Relaxed structures from a DFT study of the gas-phase silylation Ir(acac)(CO)2 + Si2Cl6 → Ir(SiCl3)(CO)2 + SiCl3OC(CH3)(CHC(CH3)(O)); acac: acetylacetonate

They can include metastable forms and fragments. Learned potentials proposed many of the starting structures.

An intermediate (7 C, 6 Cl, 7 H, 1 Ir, 4 O and 2 Si atoms, singlet), relaxed in ωB97X-D3(BJ):
27
pbc="F F F"
Ir 0.297 0.786 -1.095
C -2.808 -2.175 -0.093
H -3.601 -1.78 -0.745
H -2.347 -3.03 -0.614
H -3.236 -2.521 0.857
C -1.744 -1.127 0.099
O -1.4 -0.52 -0.961
C -1.213 -0.91 1.388
H -1.615 -1.522 2.194
C -0.254 0.042 1.744
C 0.162 0.192 3.182
H 1.219 -0.107 3.264
H 0.098 1.252 3.47
H -0.446 -0.42 3.86
O 0.357 0.849 0.954
C 0.391 0.694 -2.964
O 0.44 0.612 -4.096
C -1.022 2.37 -1.017
O -1.777 3.207 -0.991
Cl 2.963 2.68 -2.826
Si 2.132 2.218 -1.01
Cl 1.554 4.035 -0.218
Cl 3.649 1.598 0.203
Si 1.73 -1.097 -1.118
Cl 2.391 -1.686 0.725
Cl 0.706 -2.717 -1.869
Cl 3.373 -0.927 -2.324

The reactants' complex (7 C, 6 Cl, 7 H, 1 Ir, 4 O and 2 Si atoms, singlet), relaxed in ωB97X-D3(BJ):
27
pbc="F F F"
Ir -0.742 0.716 -1.432
C -0.879 -3.434 -0.181
H -1.38 -3.804 -1.088
H 0.195 -3.65 -0.288
H -1.27 -3.96 0.7
C -1.062 -1.942 -0.087
O -0.685 -1.299 -1.124
C -1.59 -1.372 1.08
H -1.87 -2.046 1.889
C -1.743 0.005 1.3
C -2.239 0.505 2.631
H -1.42 1.057 3.12
H -3.064 1.214 2.471
H -2.568 -0.31 3.289
O -1.466 0.928 0.462
C -0.136 0.489 -3.165
O 0.216 0.33 -4.242
C -0.818 2.543 -1.696
O -0.877 3.676 -1.85
Cl 2.764 -0.739 -1.961
Si 3.279 1.113 -1.322
Cl 2.594 2.536 -2.594
Cl 5.308 1.224 -1.296
Si 2.506 1.48 0.846
Cl 4.102 1.887 2.037
Cl 1.236 3.052 0.95
Cl 1.609 -0.198 1.551
